Simulation summary

| Crystal | Case | Theory | Remark | Quadrupole coupling C_Q of ⁷¹Ga [MHz] |
|---|---|---|---|---|
| non-crystalline InGaZnO4 formed by cooling at 3 kelvin per picosecond | Ga atom (bonded to 5 O; 3.93 Å from the defect) at an O vacancy holding two H (charge 0; as two H on metals; the missing O was bonded to 1 In, 1 Ga and 2 Zn; nearest metals Ga at 1.9 Å, Zn at 2.2 Å, In at 2.4 Å, Zn at 2.5 Å and Ga at 3.5 Å) | LAK on r2SCAN geometries | such values missed their lab check; a learned potential made the glass | 16.3 |